Compound & Symmetry & System & Theory & Remark & Result \\
\hline
substitutional O replacing the dangling-bond N of the Ga3 back-bonded site near a Si$_{3}$N$_{4}$–polar GaN interface & - & d = 1.1 Å into GaN, interface 2: N-polar GaN(000$\bar{1}$)/Si$_{3}$N$_{4}$ & HISS & one site in one model; a metastable level in HSE06; the carrier is trapped on other atoms nearby; the same calculation in HSE06 missed its lab check & thermodynamic charge-state transition energy (+1/0) from the valence band top of GaN 1.15 eV \\
amorphous In-Ga-Zn-O (In:Ga:Zn = 2:1:1) & - & Zn atom (bonded to 5 O; to 4 O without the defect; 3.54 Å from the defect) at an O vacancy with one H 2.6 Å away (charge -1; as H on metal; the missing O was bonded to 2 In and 2 Zn; the metals nearest to the vacant site are Zn at 1.6 Å, In at 1.9 Å, In at 2.1 Å, Zn at 2.5 Å and Zn at 3.5 Å) & LAK on r²SCAN geometries & such values missed their lab check; a learned potential made the glass; metals trap two of the electrons, and in HSE06 such forms are almost never as stable as charge +1 & ⁶⁷Zn quadrupolar coupling constant C_Q 13.3 MHz \\
amorphous InGaZnO$_{4}$ generated with a cooling rate of 3 K/ps & - & In atom (bonded to 4 O and 1 H; to 6 O without the defect; 2.03 Å from the defect) at an O vacancy with one H 3.6 Å away (charge -1; as H on metal; the missing O was bonded to 2 In and 1 Zn; the metals nearest to the vacant site are Zn at 1.4 Å, Ga at 1.5 Å, In at 2.4 Å, Zn at 2.9 Å and Zn at 3.5 Å) & r²SCAN & such values missed their lab check, which had only other elements; a learned potential made the glass; metals trap two of the electrons, and in HSE06 such forms are almost never as stable as charge +1 & ¹¹⁵In quadrupolar coupling constant C_Q -150 MHz; asymmetry η$_{Q}$ of the quadrupole coupling tensor 0.66 \\
α-cristobalite SiO$_{2}$(101) surface with 4.9 single silanol groups per nm² & - & band of the O-C stretch of CH3 bonded to O (2 modes per cell) at the reacting site after the step O-H* + SiPh(OMe)3 → O-SiPh(OMe)2* + MeOH, slab model with a cell area of 1.6 nm² & rev-vdW-DF2 & the product may have lower forms & mean internuclear distance r of the bonds taking part in the stretch 1.442 Å \\
gas-phase ligand exchange Co(tmeda)Cl2 + SiH3N(CH3)2 → Co(N(CH3)2)(tmeda)Cl + SiH3Cl & - & tmeda: tetramethylethylenediamine & PBE0-D3(BJ)//ωB97X-D3(BJ) & not checked against measurements & enthalpy of reaction at 298 K 90.6 kJ mol⁻¹ \\
germanium & - & nitrogen-tin pair (NGe–SnGe), expt. lattice, q = -1, sym. Cs & HSE06 & the structure may be metastable in r2SCAN & N–Ge separation averaged over 2 neighbours of the defect's nitrogen atom (64-site supercell, single-k-point sampling) 1.902 Å \\
the reaction Al(EtCp)I* → Al(EtCp)* + I* on Al-terminated Ni2Al3(10-11) & - & - & harmonic transition-state theory on rev-vdW-DF2 & this method missed its lab check on barriers & log10 k$_{fwd}$ (s⁻¹) at 200 °C 11.5; log10 k$_{fwd}$ (s⁻¹) at 300 °C 11.6; log10 k$_{fwd}$ (s⁻¹) at 400 °C 11.7; log10 of the site-normalized backward rate constant in s⁻¹ at unit coverages, 300 °C 8.5 \\
amorphous In2O3 & - & In atom (bonded to 5 O; to 6 O without the defect; 2.87 Å from the defect) at an O vacancy holding two H (charge 0; as two H on metals; the missing O was bonded to 4 In; nearest metals In at 2.1 Å, In at 2.2 Å, In at 2.4 Å, In at 2.9 Å and In at 3.9 Å) & HSE06 on r²SCAN geometries & such values missed their lab check, which had only other elements; a learned potential made the glass; the sign means little, as η is near 1 & ¹¹⁵In quadrupolar coupling constant C_Q 265 MHz \\
gaseous SnH3(NMe2) & - & name: (dimethylamido)trihydridotin & G0W0@ωB97X-D3(BJ)//ωB97X-D3(BJ) & not checked against measurements & negative of the energy of occupied level 8 relative to vacuum, counted from the highest, degenerate levels grouped 15.2 eV; negative of the energy of occupied level 9 relative to vacuum, counted from the highest, degenerate levels grouped 15.4 eV; negative of the energy of occupied level 10 relative to vacuum, counted from the highest, degenerate levels grouped 17.3 eV; negative of the energy of occupied level 11 relative to vacuum, counted from the highest, degenerate levels grouped 20.1 eV; negative of the energy of occupied level 12 relative to vacuum, counted from the highest, degenerate levels grouped 22.8 eV; negative of the energy of occupied level 13 relative to vacuum, counted from the highest, degenerate levels grouped 27.3 eV \\
gas-phase ion-pair formation e⁻ + Te(OiPr)2 → Te(OiPr)⁻ + OiPr⁺ (rearranged) + e⁻ & - & - & ωB97M-V//ωB97X-D3(BJ) & not checked against measurements & thermodynamic energy threshold E$_{thr}$ at 0 K 6.11 eV \\
amorphous Ga-Zn oxide (Ga:Zn = 5:1) & - & Zn atom (bonded to 4 O; 3.84 Å from the defect) at an O vacancy (charge 0; the missing O was bonded to 3 Ga and 1 Zn; nearest metals Ga at 1.4 Å, Ga at 1.8 Å, Zn at 2.6 Å, Ga at 2.8 Å and Ga at 3.5 Å) & HSE06 on r²SCAN geometries & such values missed their lab check; a learned potential made the glass; includes a lasting rearrangement of the glass & ⁶⁷Zn quadrupolar coupling constant C_Q -12.3 MHz \\
zinc-blende InAs & F-43m & Mn on In's site, charge -1, 5 unpaired electrons, no free-carrier scattering, 1e20 defects/cm³ & HSE06 (partly with r²SCAN force constants) + T-matrix and Boltzmann transport & the same calculation in r2SCAN missed its lab check on dopants that give free carriers; the defect's scattering is probably a little low; leaves out scattering by the defect's spin or reorientation; the change in the bonds probably reaches beyond the atoms calculated & mean defect-induced phonon scattering rate at 0.5 THz 0.050 ns⁻¹; mean defect-induced phonon scattering rate at 1 THz 1.2 ns⁻¹; mean defect-induced phonon scattering rate at 1.5 THz 12 ns⁻¹; mean defect-induced phonon scattering rate at 2 THz 30 ns⁻¹ \\
gaseous Ir(CH3CH(CH3)O)(CO)3 & - & - & ωB97X-D3(BJ) & - & total dipole moment 0.52 D \\
HBr adsorbed on the clean α-Al$_{2}$O$_{3}$(1$\bar{1}$02) surface & - & coverage 0.82 per nm², reacted: split into Br (on Al) and H (on O), 1 Br-H bond opened & HSE06-D3//r²SCAN+rVV10 & not checked against measurements; other products may be lower & E$_{ads}$ for reactive adsorption from the gas phase (negative if exothermic) -2.13 eV \\
H$_{3}$PO$_{4}$ + GeH(OH)(SiH$_{3}$)$_{2}$ → H$_{2}$O + P(O)(OH)$_{2}$(OGeH(SiH$_{3}$)$_{2}$) in aqueous solution & - & 1 M undissociated species in pure water, implicit solvent only & ωB97M-V/SMD//B3LYP-D4 & checked against only a few measurements & Gibbs free energy change for the reaction at 25 °C -16.0 kJ mol⁻¹; electronic reaction energy -36.4 kJ mol⁻¹ \\
hydroxylated monoclinic HfO$_{2}$(001) (bridging OH density 7.6 nm⁻²) & - & band of the antisymmetric Hf-O stretch of O bonded to two Hf and Mo (mixed with the antisymmetric Mo-O stretch of O bonded to two Hf and Mo; the higher in wavenumber of 2 such; one mode per cell) at the reacting site after the step O-H* + O-MoO2Cl* → (O)2MoO2* + HCl (earlier: MoO2Cl2 binds at O-H and loses Cl as HCl), slab model with a cell area of 1.1 nm² & r²SCAN+rVV10 & the product may have lower forms & mean internuclear distance r of the bonds taking part in the stretch 2.103 Å; longitudinal interatomic force constant (Cartesian IFC) of the bond 6.3 eV/Å²; participation of the named motion in the band 40 % \\
hexagonal tantalum nitride & P$\bar{6}$m2 & unsupported Ø 1.56 nm nanowire with [2$\bar{1}$$\bar{1}$0] axial orientation, made, 52 atoms per unit cell, composition Ta$_{26}$N$_{26}$, competing magnetic state with local moments up to 0.52 μ_B summing to 2.76 μ_B & r²SCAN & magnetic here, unlike the bulk, perhaps spuriously & energy per 52-atom cell relative to the spin state with moments of up to 0.49 μB summing to 2.48 μB -0.003 eV \\
orthorhombic Hf$_{0.5}$Zr$_{0.5}$O$_{2}$ thin film between (111)-oriented TiN electrodes & - & N atom (bonded to 4 Ti at 1.85 to 2.42 Å; 2.2 Å from the defect's centre; 0.4 Å into the electrode from the electrode's outer plane that the polarization points towards) at interstitial O (2.6 Å into the electrode from the electrode's outer plane that the polarization points towards) in a stack & PBEsol ΔSCF on r²SCAN geometries & atoms' shifts narrowly missed their lab check; one small model of the interface; a lower structure may be missing; the stack's own moments are left out & N 1s BE (vs. E$_{F}$, calibrated to one measured line) 396.57 eV; ΔE$_{B}$(N 1s) relative to the electrode-interior average without the defect -0.74 eV; ΔE$_{init}$(N 1s) relative to the mean binding energy inside the electrode of the defect-free cell -0.55 eV; final-state shift ΔE$_{final}$(N 1s) from the defect-free electrode-interior average -0.19 eV \\
cubic ordered Mg$_{0.125}$Zn$_{0.875}$Se & F$\bar{4}$3m & tantalum at an interstitial site (Ta$_\text{i}$), ordered alloy & DD-RSH-CAM & a lower state may be missing; spin-orbit coupling matters here, and is left out; less sure for a partly filled d or f shell; this method missed its lab check & (3+/2+) triple donor level above the valence band 0.67 eV; (3+/2+) triple donor level below the conduction band 2.53 eV; (2+/1+) double donor level above the valence band 2.57 eV; (2+/1+) double donor level below the conduction band 0.63 eV \\
wurtzite AlN & P63mc & Hf on Al's site next to interstitial N, charge +1, spin 1/2, about C1 symmetry, nucleus: Hf with 6 N at 2.02 to 2.68 Å, part of the defect, 2.05 Å from the atom with the most spin & r²SCAN on HSE06 geometries & - & spin density integrated over the atom's Voronoi cell -0.012 electrons \\
AbC BaC-stacked PtSSe on HfS$_{2}$, with PtSSe ordered S-Pt-Se from the bottom & - & stacking sequence read from the bottom up, capital letters denote anions, lattice-matched by strain & rev-vdW-DF2 & not checked against measurements & electrostatic potential jump from the vacuum below to the vacuum above 493.6 mV; rigid-layer shear (C) mode frequency 14.4 cm^-1; interlayer breathing frequency ω$_{LB}$ in the rigid-layer model 28.2 cm^-1 \\
the reaction CH3CH2I* → C2H5* + I* on Mo(110) precovered with 2.3 acac per nm² & - & 1.75 nm² cell, acac: acetylacetonate & harmonic transition-state theory on optB88-vdW//rev-vdW-DF2 & the same calculation in rev-vdW-DF2 missed its lab check on clean surfaces' barriers; the layer has a lower arrangement that the search missed; any barrier to entering the layer is left out & log10 of the reactive sticking coefficient at 300 °C, neglecting site blocking by the layer -0.3 \\
amorphous In-Zn oxide (In:Zn = 5:1) & - & O atom (bonded to 3 In; 3.40 Å from the defect) at an O vacancy with one H 2.8 Å away (charge -1; as H on metal; the missing O was bonded to 2 In and 1 Zn; the metals nearest to the vacant site are In at 1.8 Å, Zn at 1.9 Å, In at 2.5 Å, Zn at 2.7 Å and In at 3.6 Å) & LAK on r²SCAN geometries & such values missed their lab check; a learned potential made the glass; it may ionize in a larger cell; metals trap two of the electrons, and in HSE06 such forms are almost never as stable as charge +1; the sign means little, as η is near 1 & ¹⁷O QCC (C_Q) 3.00 MHz \\
trigonal Pt$_{2}$Al$_{3}$ & P$\bar{3}$m1 & unsupported Ø 0.97 nm nanowire with [0001] axial orientation, made, wire stoichiometry Al$_{14}$Pt$_{10}$, 24 atoms in the 1D unit cell & r²SCAN & - & bond deficit of the ideal cut normalised to the bulk bond count (r$_{cut}$ = 3.09 Å) 25 %; ratio of undercoordinated to total atoms N$_{uc}$/N$_{tot}$ for the ideal bulk truncation 75 % \\
one O atom on free-standing graphene with a six-atom hole (one ring) & - & - & RPBE-D3(0) on r²SCAN+rVV10 geometries & barely checked against measurements; a lower site may be missing & binding energy E$_{b}$ at the lowest-energy site (with respect to the isolated atom, positive for binding) 7.29 eV; deepest-site energy referenced to half the gas-phase O$_{2}$ energy, negative if favorable -4.40 eV; lowest-energy-site energy relative to adsorption on the pristine layer -5.47 eV \\
NiSi$_{2}$(111) surface reaction Ni(CH$_{2}$CHCH$_{2}$)$_{2}$* → Ni(CH$_{2}$CHCH$_{2}$)(CH$_{2}$CHCH)* + H* (Si-terminated slab, 15.6 at./nm² of preadsorbed Si) & - & periodic surface cell of 1.15 square nanometres & r²SCAN+rVV10//rev-vdW-DF2 & the same calculation in rev-vdW-DF2 missed its lab check on clean surfaces' barriers; the surface itself rearranges; the layer rearranges into a higher form than its reference, and a lower one may exist & forward barrier E$_{a}$,fwd, referenced to the adsorbed reactant 1.38 eV; apparent activation barrier, referenced to the gas-phase reactant -0.67 eV; ΔE$_{TS}$ relative to the clean surface (gas-phase reference for both) 1.12 eV \\
amorphous In-Ga-Zn-O (In:Ga:Zn = 2:3:1) & - & O atom (bonded to 1 In and 2 Ga; 2.77 Å from the defect) at an O vacancy with one H 2.9 Å away (charge -1; as H on metal; the missing O was bonded to 1 In and 2 Ga; the metals nearest to the vacant site are Ga at 1.4 Å, Ga at 1.6 Å, In at 2.2 Å, Ga at 2.8 Å and Ga at 3.5 Å) & r²SCAN & not checked against measurements; a learned potential made the glass; metals trap two of the electrons, and in HSE06 such forms are almost never as stable as charge +1; without the cell's charged background, about 0.2 eV higher per unit of positive charge; with the core hole its sign may differ & O 1s binding energy shift without final-state effects, relative to the O average in the defect-free film 0.24 eV; initial-state O 1s core-level shift (CLS) from the same atom's binding energy in the pristine structure 0.16 eV \\
gaseous InF3(OMe2) & - & name: (dimethyl ether)trifluoroindium & G0W0@ωB97X-D3(BJ)//ωB97X-D3(BJ) & - & negative of the energy of occupied level 1 relative to vacuum, counted from the highest, degenerate levels grouped 12.5 eV \\
P-4m2 Si$_{3}$Ge with 1.9×10²⁰ B atoms/cm³ occupying 0.521% of the Si positions & - & ordered alloy, neutral dopant array, 4 Si nearest neighbours, unrelaxed cell (undoped r2SCAN lattice), site symmetry -42m, SOC off & LAK on r²SCAN geometries & not checked against measurements; another form is close in energy, and other methods may prefer it & valence-band shift ΔE$_{v}$ relative to the undoped crystal, aligned at the host cores 0.029 eV; valence-band-edge spectral weight after doping 98 %; B contribution to the valence band maximum 0.8 %; CBM shift upon doping, with host-core alignment 0.010 eV; Bloch character retained by the conduction band edge 100 %; atom-projected weight of B at the conduction band edge E$_{C}$ 0.0 % \\
zircon (ZrSiO$_{4}$) & - & lanthanum replacing zirconium (LaZr), charge +1, spin 1, about C1 symmetry, nucleus: Zr with 8 O at 2.05 to 2.31 Å, 2.11 Å from the atom with the most spin & DD-PBE0 on HSE06 geometries & the defect's images may have set the spin's place; the isotropic part is numerically unsure by about 3 MHz; the isotropic part lacks core polarization & isotropic ⁹¹Zr HFCC 5.54 MHz \\
tetragonal strontium titanate & - & rhodium replacing titanium (RhTi), total spin moment of 1 μB in the 0 charge state and 0 μB in the -1 charge state & HISS & depends on the cell's size; may include a distortion of the host itself; this method missed its lab check & (0/1-) acceptor level above the valence band 1.57 eV; (0/1-) acceptor level below the conduction band 2.49 eV \\
R-type MoSi$_{2}$N$_{4}$ bilayer with AbBcBbA BcCaCcB stacking & - & at 4 GPa vertical pressure, sites listed from the bottom up, capitals for anions & rev-vdW-DF2 with spin-orbit coupling & not checked against measurements & valence-band maximum (VBM) at Γ vs. vacuum above the slab -5.215 eV; wavefunction weight on layer 1 from the bottom at the valence band edge E$_{v}$ 95 %; wavefunction weight on layer 2 from the bottom at the valence band edge E$_{v}$ 5 %; CBM at K vs. vacuum (top surface) -3.800 eV; layer 1 contribution to the CBM (layers counted from the bottom) 0.00 %; layer 2 contribution to the CBM (layers counted from the bottom) 100 % \\